| Crystal | Space group | System | Functional | Remark | Result | experimental value |
|---|---|---|---|---|---|---|
| hexagonal Mg2RhAl3 | P63/mmc | neutral magnesium-on-rhodium antisite (MgRh), 36-atom simulation cell, with respect to the elemental phases | LDA | doubtful: it includes the strain energy of another functional's geometry | defect formation energy 2.64 eV | - |
| trigonal InGaAl4P6 | P3m1 | neutral aluminum monovacancy (VAl) (site 4 of 4), 48-atom simulation cell, with respect to the elemental phases | LDA | doubtful: it includes the strain energy of another functional's geometry | defect formation energy 4.92 eV | - |
| MgGa2SiN4 | I-42m | In substituting for Ga, 1 in 10 | RS-DDH | - | calculated widest gap near the Fermi level 4.365 eV; calculated gap between filled and empty levels 4.365 eV | - |
| tetragonal Zr2Rh2SbAs | P-4m2 | - | GAM | - | elastic Debye temperature 327.1 K | - |
| YHf4Ru5 | P4/mmm | - | PET-OMAD-S (machine-learned potential) | - | energy of formation -0.69 eV per atom | - |
| In2Ga3AsSb4 | Imm2 | (100) surface, 4.4 Å film | WC | - | ionization potential 4.67 eV | - |
| tetragonal silver antimony sulfide(100) surface | P4mm | 5.5 Å slab | r2SCAN | - | calculated band gap 1.35 eV | bulk AgSbS2 (phase not stated): band gap 1.73 eV |
| monoclinic SrSnSe3 | C2 | - | PBEsol | - | lattice constant a 5.467 Å; lattice constant b 10.10 Å; lattice constant c 5.548 Å; density 4.807 g/cm³; mean distance to the nearest neighbour 2.819 Å; mean distance from Sr to its 7 nearest neighbours 3.208 Å | - |
| V3Ru | Fm-3m | neutral V vacancy (next to 4 Ru and 4 V), 32-atom cell | MS0 | - | density of states within about 0.4 eV of the Fermi level 0.806 states/eV per atom | - |
| Sr2RuH6 | Fm-3m | - | HISS+SOC | - | calculated smallest direct gap 4.306 eV | - |
| rhombohedral IrCo2NiGa4 | R-3m | - | r²SCAN+rVV10 | doubtful: it includes the strain energy of another functional's geometry | energy of formation -0.32 eV per atom | - |
| hexagonal MnAl5(10-10) surface | P-62m | 12.1 Å slab | PET-OMat-S (machine-learned potential) | - | surface energy 1.19 J/m² | - |
| monoclinic TaPt4 | C2/m | neutral interstitial nitrogen (N(i)), supercell of 30 atoms, under platinum-rich conditions | r2SCAN | - | defect formation energy 0.94 eV | - |
| cubic UTl3 | Pm-3m | lanthanum atom occupying a uranium lattice site (LaU), substitution level 1/8 | PBEsol | - | lattice constant a 4.673 Å; mean distance from the doped site to its 12 nearest neighbours 3.344 Å; change in volume per atom 1.130 % | - |
| tetragonal ZrTi2AgN | P4/mmm | neutral titanium monovacancy (VTi), 30-atom simulation cell, with respect to the elemental phases | PET-MAD-S 1.6 (machine-learned potential) | - | defect formation energy 1.60 eV | - |
| orthorhombic Mg2Cd3STe4 | Imm2 | - | HSE06 | - | energy of formation -0.81 eV per atom | - |
| orthorhombic GdPS | Pnma | - | Hartree-Fock | - | largest spin moment on one atom 7.064 μB | - |
| rhombohedral La8SnSb3Te4 | R-3m | neutral antimony-on-tellurium antisite (SbTe) (site 1 of 2), 32-atom host supercell | PBEsol | - | density of states within about 0.4 eV of the Fermi level 0.387 states/eV per atom | - |
| tetragonal MnFeSi2 | P4/mmm | - | PBEsol+DMFT | - | largest lasting moment of a d shell in the paramagnet 0.323 μB; largest instantaneous moment of a d shell 1.781 μB | - |
| rhombohedral Zn7S4Te3 | R3m | - | r²SCANh+SOC | - | calculated widest gap near the Fermi level 0.916 eV; calculated gap between filled and empty levels 0.916 eV | - |
| orthorhombic BaAuGe2(001) surface | Cmcm | 4.5 Å slab | r2SCAN | - | surface energy 0.70 J/m² | - |
| orthorhombic Hf2Zr2CN | Cmmm | chlorine atom occupying a nitrogen lattice site (ClN), substitution level 1/4 | r2SCAN | - | density of states within about 0.4 eV of the Fermi level 0.455 states/eV per atom | - |
| orthorhombic Be2Zr | Cmmm | - | LDA | - | density of states within about 0.4 eV of the Fermi level 0.737 states/eV per atom | - |
| rhombohedral CaLaAsSe | R3m | - | PBEsol | - | calculated widest gap near the Fermi level 0.626 eV; calculated gap between filled and empty levels 0.626 eV | - |